PdPt (Fd-3m) by EAM (force field) => total energy with respect to the R-3m-ordered phase 0.935 meV atom⁻¹
InGa2N3 (Cm) by PBE => calculated band gap Eg 0.79 eV